Simulation summary

We ran DFT (r2SCAN) on a two-dimensional structure of CoSTe (P3m1) (1 layer) (remark: doubtful) and found that its vacuum work function is 4.5 eV.